{"compound": "Zn2SSe", "space_group": "Cm", "method": "DFT-HSE06", "remark": "doubtful: it includes the strain energy of another functional's geometry", "configurational energy relative to the ordered Cm structure containing 44% unlike pairs [meV atom⁻¹]": 1.008}